Computed values

formula; space group; system; method; remark; highest zone-center phonon frequency [cm-1]
CuSnSbTe; R3m, no. 160; -; r²SCAN; without LO-TO splitting; 200
ZrSnS2Te2; P3m1, no. 156; -; HSE06+D3(BJ); without LO-TO splitting; 319
ZnInNO; Pmc21, no. 26; -; SevenNet-l3i5 (machine-learned potential); without LO-TO splitting; 562
Au3ZnAl2; P4/mmm, no. 123; -; GAM; without LO-TO splitting; 271
Al4PAs2Sb; R3m, no. 160; under an applied pressure of 3 GPa; r²SCAN; without LO-TO splitting; 450
B5P3Sb2; R3m; +3% biaxial strain in the (0001) plane; SevenNet-0+D3(BJ) (machine-learned potential); without LO-TO splitting; 711
BaY2ZnSe5; I4/mcm; -; PET-MAD-S 1.6 (machine-learned potential); without LO-TO splitting; 274
AlNbO4; Pnc2; +1.6% uniaxial strain along [100]; PBEsol; without LO-TO splitting; 859